Simulation summary

## Sc2InN3 [I4/mmm]
PET-OMat-S (machine-learned potential) results
heat of formation: -1.2 eV/atom